As measured, AgInS2 (tetragonal chalcopyrite, I-42d) has a band gap of 1.87 eV. When AgInS2 (R-3m) is calculated with r2SCAN meta-GGA, the calculated band gap is 0.40 eV.

When MgGa2Te4 (P-42m) is calculated with r2SCAN+rVV10, the calculated band gap is 1.07 eV.

When VMoH4 (P4/mmm) is calculated with r2SCAN meta-GGA, the calculated band gap is 0.00 eV.

We ran HSE06 hybrid DFT on LaSbSiO6 (P21/c) and found that its calculated band gap is 4.72 eV.